SrCa2Mg6N6 in P-31m
functional: PET-OMAD-S (machine-learned potential)
volume: 13.5 Å³/atom

Mo4AuC2As in P-6m2
functional: DFT (LDA)
volume: 13.1 Å³/atom

Ti2WC3 in Amm2
functional: DFT-r2SCAN
volume: 10.7 Å³/atom

MoWGeSi3 in P4/mmm
functional: DFT-HSE06
volume: 13.7 Å³/atom

AlLiS2 in I-42d
functional: DFT-PBEsol
volume: 19.6 Å³/atom

In2Ca2S5 in P-3m1, (0001) biaxial strain, ε = +1.6%
functional: r2SCAN+D3(BJ)-ATM
volume: 25.4 Å³/atom

As2SSe2 in R-3m, (0001) biaxial strain, ε = +3%
functional: DFT (LDA)
volume: 21.3 Å³/atom

RbKO6 in C2/m
functional: DFT (LDA)
volume: 15.4 Å³/atom